First-principles data

| Crystal | Symmetry | System | Functional | Remark | Result |
|---|---|---|---|---|---|
| freestanding (101)-oriented tetragonal Hf₀.₅Zr₀.₅O₂ (P42/nmc) thin film with a thickness of 5 cation layers | - | indexed on a 3.6 × 3.6 × 5.2 Å cell, Hf and Zr in alternate planes, at -1.5% biaxial strain, bare | r2SCAN+rVV10 | not checked against measurements | effective coordination number CN_eff for cation plane 1, starting from the surface with positive polarization charge 6.4; effective coordination number CN_eff for cation plane 2, starting from the surface with positive polarization charge 7.2; effective coordination number CN_eff for cation plane 3, starting from the surface with positive polarization charge 7.1; effective coordination number CN_eff for cation plane 4, starting from the surface with positive polarization charge 7.2; effective coordination number CN_eff for cation plane 5, starting from the surface with positive polarization charge 6.4 |
| gas-phase oxidative addition of NH₃ to Ru(dmbd)(CO)₂ to give RuH(dmbd)(NH₂)(CO)₂ | - | dmbd: 2,3-dimethylbutadiene | ωB97M-V//ωB97X-D3(BJ) | - | Eckart tunnelling correction κ for the highest-energy TS at 100 °C 1.7; Eckart tunnelling correction κ for the highest-energy TS at 200 °C 1.4; Eckart tunnelling correction κ for the highest-energy TS at 300 °C 1.2; Eckart tunnelling correction κ for the highest-energy TS at 400 °C 1.2 |
| a free-standing (001) film of 6 cation layers cut from polar orthorhombic (Pca21) HfO2 | - | polar axis c, with 1 × (O replaced by NH) on each face per 26 Å² cell, faces named by its polarization as cut | r2SCAN+rVV10 | not checked against measurements; the film left that phase as it relaxed, and what it became depends on the search | ⟨q_Bader⟩ of cations in cation layer 1 (numbered from the surface that P points to) 2.55 e; ⟨q_Bader⟩ of cations in cation layer 2 (numbered from the surface that P points to) 2.65 e; ⟨q_Bader⟩ of cations in cation layer 3 (numbered from the surface that P points to) 2.65 e; ⟨q_Bader⟩ of cations in cation layer 4 (numbered from the surface that P points to) 2.65 e; ⟨q_Bader⟩ of cations in cation layer 5 (numbered from the surface that P points to) 2.65 e; ⟨q_Bader⟩ of cations in cation layer 6 (numbered from the surface that P points to) 2.55 e |
| amorphous Al₂O₃ sandwiched between TiN(001) electrodes with 5.2 additional O atoms/nm² | - | Al atom (bonded to 5 O at 1.84 to 1.94 Å and 1 N at 2.11 Å; 2.0 Å into the amorphous Al2O3 from the electrode's outer plane) in a stack | LAK ΔSCF on r2SCAN geometries | atoms' shifts narrowly missed their lab check; one small model of the interface; the stack has a lower, rebuilt form; the oxide's binding energies are probably too high | Fermi-level-referenced Al 2p binding energy (calibrated with one measured line) 74.49 eV |
| a bilayer of WSSe (S-W-Se from the bottom) in AbA AcA stacking | - | sites lettered from the bottom, anions in capitals | optB86b-vdW | not checked against measurements | dipole potential step (upper vacuum relative to lower vacuum) 1408.2 mV |
| adsorbed cyclo-C(CHCH₂)CHCHCHCHCH on the (321) surface of molybdenum | - | - | detailed balance with unit sticking on r2SCAN+rVV10//rev-vdW-DF2 | the same calculation in rev-vdW-DF2 missed its lab check on binding energies | log10 k_des(200 °C) in s⁻¹ -28.3; log10 k_des(300 °C) in s⁻¹ -20.0; log10 k_des(400 °C) in s⁻¹ -14.1 |
| removal of one neutral oxygen atom from P(O)H₂⁺ in vacuum to leave PH₂⁺ | - | - | ωB97M-V//ωB97X-D3(BJ) | not checked against measurements | dissociation energy (T = 0 K) 5.41 eV |
| bond scission of adsorbed CH₃C(CH)CH that gives CH₃CCH* and CH* on the Si-terminated (110) surface of Mo₃Si | - | - | optB88-vdW//rev-vdW-DF2 | the same calculation in rev-vdW-DF2 missed its lab check | transition-state energy relative to the adsorbed reactant 1.12 eV |
| elementary step cyclo[C(CH₃)(SiI)CHCHCHCH]* → cyclo[C(CH₃)(Si)CHCHCHCH]* + I* over Si-terminated PtSi(011) (lattice parameters b < a < c) | - | - | r2SCAN+rVV10//rev-vdW-DF2 | not checked against measurements | ΔEr (each adsorbed species calculated separately) -0.39 eV |
| methylated amorphous SiO2 (a model of SiOCH), with 2.8 Si-CH3 and 1.4 OH per nm², carrying the product of O-H* + Ru(C6H6)(chd) → O-Ru(C6H6)(chd·H)* | - | reaction Ru(C6H6)(chd·H)* + H2 → Ru(chd·H)(H2)* + C6H6 (with further changes of bonds), 1.45 nm² cell, gas at 10 Pa | transition-state theory on HSE06-D3(BJ)//r2SCAN+rVV10 | not checked against measurements; a lower path may exist; one patch of a glass that a learned potential made; the slab may have a lower form | Arrhenius activation energy of the reaction from the adsorbed state at 250 °C 1.05 eV; log10 of the rate constant from the adsorbed state in s⁻¹ at 250 °C 2.1; log10 of the reaction probability per surface collision at 250 °C -10.8 |
| gas-phase dissociative ionization e⁻ + WOCl4(NHMe2) → WCl4(NHMe2)⁺ + O + 2 e⁻ | - | - | r2SCAN-D4//ωB97X-D3(BJ) | not checked against measurements | 0 K thermochemical threshold energy 13.29 eV |
| cubic AlPt | P2₁3, No. 198 | freestanding nanowire (growth direction [111], diameter 1.46 nm), 98 atoms per repeat, as Al49Pt49, 300 K, current along the wire | r2SCAN | not checked against measurements; the k-mesh may miscount a channel | G_ball 6.64 G₀; ballistic conductance per unit cross-sectional area 0.306 ×10¹⁵ S/m²; (G_bal/A)/(G_bal/A)_bulk 1.52; σ/σ_bulk (same constant τ) 0.795 |
| C2/m β-Ga₂O₃ with 4.17% Ce-for-Ga substitution (1.6×10²¹ dopants per cm³) | - | periodic array of neutral dopants, site beside 6 O, at the undoped r2SCAN lattice, site symmetry m, no spin-orbit coupling | TASK on r2SCAN geometries | not checked against measurements; dopant states pin the Fermi level, so the carrier count is an estimate | fraction of the conduction band edge state on cerium 1.1 %; spin splitting at the bottom of the conduction band (E_minority − E_majority) 0.009 eV |
| Ga–O bond cleavage in Ga(OH)₂(H₂O)-OGa(OH)₂(H₂O) (Ga₂O₃ cluster model) by HO₂⁻ in aqueous solution with the anion's O–O bond left intact | - | 3 further explicit waters, etchant at 1 mol/L, a path on which the metal first binds the new group | ωB97M-V/SMD//B3LYP-D4 | this method missed its lab check; the metal has fewer neighbors than in many solids, so may react far more easily than its film; the metal may hold too few waters; ωB97M-V's barriers on metals are below measured ones; forms with a further bridge, which can be much lower, were left out | ΔG‡ at 25 °C (maximum rise in G from the reactants or any prior minimum) 42.2 kJ mol⁻¹; log10(k_Eyring/s⁻¹) per bond at 25 °C with 1 mol/L etchant 5.4 |
| atomic H adsorbed on hydroxylated hexagonal La2O3(0001), with 10.0 OH per nm² | - | coverage 0.83 per nm² | r2SCAN+rVV10 | a self-trapped state could be lower; distant slab atoms move, so it may depend on the cell's size; one of several forms of this termination; the surface is metastable, as it has a lower form | total Bader charge summed over the adsorbate atoms, net of nuclear charge 0.58 e; shift in the local vacuum level above the surface upon adsorption 1.54 eV; size of the Hirshfeld-partitioned spin moment on the adsorbed species 0.00 Bohr magnetons |
| clean (11-20) AlN | - | reaction InCH3(g) → InCH3* (adsorption of a growth species), 1.07 nm² cell | r2SCAN+rVV10 | its k-points omit Γ, so the gap may be too wide | highest occupied level of the slab (before adsorption, relative to vacuum) -6.05 eV; lowest unoccupied level of the slab (before adsorption, relative to vacuum) -2.03 eV; highest occupied level of the slab (with the molecule adsorbed, relative to vacuum) -5.38 eV; lowest unoccupied level of the slab (with the molecule adsorbed, relative to vacuum) -2.48 eV |
| adsorbed HfCl₄ on bare W(110) | - | coverage 0.88 per nm², intact | rev-vdW-DF2 | - | minimum Hf-W distance between adsorbate Hf and surface W 2.76 Å |
| gas-phase dissociation SMe⁻ → CH3 + S⁻ | - | parent molecule: methanethiyl radical | ωB97M-V//ωB97X-D3(BJ) | not checked against measurements | dissociation energy (T = 0 K) 2.85 eV |
| Cu in place of one Si atom in the top plane of the Si-terminated CoSi2(111) surface | - | - | RPBE on rescaled rev-vdW-DF2 geometries | the same calculation in rev-vdW-DF2 missed its lab check on pure metals; the thin clean slab is slightly more stable with its upper planes slid | E_sub (Cu replacing Si, solid Cu and Si as references) 1.27 eV; E_seg (vs. equivalent site 6.1 Å deep, negative when this site is preferred) 0.06 eV |
| bixbyite In2O3 | Ia-3 | Si on In's site next to interstitial O, charge -1, on the In site with 6 O at 2.13 to 2.23 Å, atom: O with 3 In at 2.07 to 2.10 Å and 1 O at 2.68 Å, 3.1 Å from the defect | PBEsol ΔSCF on r2SCAN geometries | such values missed their lab check | O 1s BE shift vs. pristine crystal -1.03 eV |
| amorphous In-Ga-Zn oxide (In:Ga:Zn = 1:2:1) | - | H atom (neighbours Zn at 1.82 Å (which has 4 O), In at 1.90 Å (5 O); nearest O at 2.48 and 2.49 Å) at interstitial H (charge -1; as H on metal; nearest metals Zn at 1.8 Å, In at 1.9 Å, Zn at 2.8 Å, Ga at 3.0 Å and Zn at 3.2 Å) | r2SCAN | such values missed their lab check, which had only other elements; a learned potential made the glass; usually not the lowest form at this charge; includes a lasting rearrangement of the glass | NQCC C_Q for ²H 0.031 MHz; asymmetry ηQ of the quadrupole coupling tensor 0.82 |
| Al(Me-amd)Cl₂* → Al(Me-amd)Cl* + Cl* on the Al/Ni-terminated NiAl(110) surface | - | Me-amd: N,N'-dimethylacetamidinate | RPBE//rev-vdW-DF2 | this method puts whole depositions too far uphill | ΔEr (each adsorbed species calculated separately) 0.21 eV |
| chlorine interstitial (Cl_i) in amorphous In-Zn oxide with In:Zn = 1:5 | - | at a site where it rests at charge -1 as a chloride ion, with Cl bonded to Zn at 2.44 Å, Zn at 2.59 Å, In at 2.72 Å, Zn at 2.78 Å, Fermi level at the conduction band minimum, against ½Cl2 | DD-PBE0 | a learned potential made the glass; not checked against measurements; one site in one model | formation energy in charge state -1 -0.45 eV |
| amorphous In-Ga-Zn oxide (In:Ga:Zn = 1:3:6) | - | Ga atom (bonded to 4 O at 1.83 to 1.90 Å), defect-free, quenched sample 4 | r2SCAN with semicore states | such values missed their lab check; a learned potential made the glass | C_Q(⁷¹Ga) 19.4 MHz |
| amorphous indium-zinc oxide (2:1 In:Zn) | - | In atom (bonded to 6 O at 2.12 to 2.43 Å), defect-free, quenched sample 2 | r2SCAN | such values missed their lab check, which had only other elements; a learned potential made the glass | ¹¹⁵In NQCC (C_Q) 289 MHz; asymmetry ηQ of the quadrupole coupling tensor 0.32 |
| SiCl4 adsorbed on Ir(111), with a quarter layer of O in fcc hollows (2×2) | - | coverage 0.98 per nm², intact | r2SCAN+rVV10 | at best metastable, as a reacted form is lower in r2SCAN+rVV10 | surface distortion energy 0.03 eV; adsorbate strain energy (distortion/interaction analysis) 0.04 eV; interaction energy between the deformed adsorbate and the deformed surface -0.75 eV; non-local van der Waals contribution to the adsorption energy -0.50 eV; zero-point vibrational energy difference upon adsorption 0.01 eV; highest harmonic vibrational frequency of the adsorbate 623 cm-1 |
| amorphous Al2O3 with 7.2 F per nm² | - | surface Al atom (bonded to F and 4 O, and to F of the adsorbate; 3.4 Å below the adsorbate-free surface's top heavy atom) beside reacted SiF4 (split into F3Si (on Al, F and O) and F (on Al)), coverage 0.90 per nm² | PBEsol ΔSCF on r2SCAN+rVV10 geometries | its lab check passed, but had no case like this; one small patch, and a learned potential made the glass; the surface is metastable, as it has a lower form; other products may be lower | Al 2p3/2 binding energy shift relative to the substrate peak 0.40 eV |
| gas-phase reaction CH3CH2SH + cyclo[CH2SiH2CH2SiH2] → CH3CH2SSiH2CH2SiH2CH3 | - | second reactant: a molecular model of a carbosilane ring of two Si; surface modeled: a low-k organosilicate | r2SCAN-D4//ωB97X-D3(BJ) | not checked against measurements | enthalpy of reaction at 298 K -139.2 kJ mol⁻¹ |
| the aqueous cleavage of the Ge-H bond of GeH(GeH3)2-H (a cluster model of germanium) by HF | - | 6 further explicit waters, etchant at 1 mol/L, direct path with no adduct | ωB97M-V/SMD//B3LYP-D4 | this method missed its lab check; the change with temperature is unreliable; ωB97M-V's barriers for Ge and SiGe are far above those from measured etch rates | ΔG‡ at 80 °C (maximum rise in G from the reactants or any prior minimum) 147.0 kJ mol⁻¹; log10(k_Eyring/s⁻¹) per bond at 80 °C with 1 mol/L etchant -8.9 |
| RuOF(a) → RuO(a) + F(a) on the Ru(0001) surface with a preadsorbed zinc density of 13.8 atoms/nm² | - | 1.02 nm² cell | rev-vdW-DF2 | - | breaking Ru-F bond distance at the TS 2.67 Å; magnitude of the imaginary vibrational wavenumber at the saddle point, slab kept rigid 140 cm-1; Bader charge on the adsorbate in the transition state (net) -1.43 e; zero-point vibrational energy correction to the forward reaction barrier -0.01 eV |
| host-network oxygen near the interface of a-InGa₃Zn₂O₈ covered by a-HfO₂ | - | 1.0 Å into the amorphous HfO2 from interface 1, total charge +1, reaction: O-H → H on another O, sought towards the channel's middle | HISS + transition-state theory with a kT/h prefactor | one path at one site in one model; not checked against measurements | log10 of the ZPE-corrected reverse rate constant in s⁻¹ at 125 °C 9.3; log10 of the ZPE-corrected reverse rate constant in s⁻¹ at 400 °C 11.0 |
| amorphous mixed oxide of indium, gallium and zinc in the atomic proportions 1:1:2 | - | O atom (bonded to 2 Ga and 1 Zn at 1.84 to 1.92 Å), defect-free, quenched sample 2 | LAK on r2SCAN geometries | such values missed their lab check; a learned potential made the glass | oxygen-17 quadrupolar coupling C_Q 3.34 MHz |